Computed values

At the r2SCAN level, Cs2As2P in Fmmm (remark: doubtful: the cell and its end members may not have kept one structure) shows an E_mix (ref. Cs2As3 and Cs2P3, both Fmmm) of 21.09 meV atom⁻¹.